Calculated properties

Q: What does DFT (r2SCAN) give for F2Li2Mg5N3O5Ti3 (P4/mmm, no. 123)?
A: The magnetic moment is 0.00 μB per atom.

Q: What does DFT (r2SCAN) give for the (10-16) surface of Sc3Ti2B4N3 (P63mc)?
A: The surface formation energy is 2.66 J/m².

Q: What does hybrid DFT (HSE06) give for F6O6Sb4Zn3 (I-43m, no. 217)?
A: The theoretical Eg (direct) is 4.61 eV, the crystal density is 5.36 g/cm^3 and the E_hull (compound itself excluded from the hull) is -4 meV per atom.

Q: What does DFT (r2SCAN) give for the (331) ordered In0.75Al0.25P surface (P-43m, no. 215) (remark: may be polar)?
A: The surface formation energy is 0.99 J/m².

Q: What does hybrid DFT (HSE06) give for Ba2NbO6Zr (R3, no. 146)?
A: The theoretical Eg (direct) is 2.21 eV.

Task: estimate the DFT (r2SCAN) result for BiRuSe (P2_1/c, no. 14).
Answer: modulus of elasticity in shear 74 GPa and Young's modulus (Y) 184 GPa

Task: estimate the PET-MAD result for the (010) Ni2O4Si olivine surface.
Answer: ΔE_ads of undissociated H2 (relaxed and computed with an ML potential) -0.29 eV

Q: What does DFT (r2SCAN) give for Y16Pt7Ge8 (Pm)?
A: The volume is 23.6 Å^3/atom.

Task: estimate the DFT (r2SCAN) result for MnO6Ti2 (Pnnm, no. 58).
Answer: volume 10.0 Å^3/atom

Task: estimate the DFT (r2SCAN) result for the (0001) Be2Mo surface (P6_3/mmc, no. 194).
Answer: surface formation energy 2.99 J/m²

Task: estimate the DFT (r2SCAN) result for AlGe2SbZr2 (Cmcm, no. 63).
Answer: volume 19.8 Å^3/atom

Task: estimate the r2SCAN+rVV10 result for Ba5Bi2Ni (Pnnm, no. 58).
Answer: volume 41.6 Å^3/atom